Within r²SCAN+rVV10, PH₄Br (P4/nmm) is found to have a net spin moment of 0.00 μ_B/atom.
Within r²SCAN+rVV10, TlAgHgSe3 (Cm) is found to have a net spin moment of 0.00 μ_B/atom.
Within PBEsol, Ga₂GeTe (I4̄2d) is found to have a net spin moment of 0.00 μ_B/atom.
orthorhombic SmMnO₃ was studied in r2SCAN (remark: 4f moments left out), where its net spin moment equals 0.00 μ_B/atom.
HfAuGa (P6̄m2) was studied in r2SCAN, where its net spin moment equals 0.00 μ_B/atom.
La₃BeSi₃ (Imm2) was studied in r2SCAN (remark: the magnetic order is undecided), where its net spin moment equals 0.00 μ_B/atom.
AuGa2 (Fm-3m) was studied in r2SCAN, where its net spin moment equals 0.00 μ_B/atom.
Within LAK, Li₂SrP₂ (I4/mmm) is found to have a net spin moment of 0.00 μ_B/atom.
Within r²SCAN+rVV10, ordered CuIn₀.₅Ga₀.₅Te₂ (I4̄) is found to have a net spin moment of 0.00 μ_B/atom.
ScTi₉N₉ (P1̄) was studied in r2SCAN, where its net spin moment equals 0.00 μ_B/atom.
Ta₉O₂₁(PO₄) (I4̄) was studied in r2SCAN, where its net spin moment equals 0.00 μ_B/atom.
Within r²SCAN+rVV10, LaN2 (C2/c) is found to have a net spin moment of 0.00 μ_B/atom.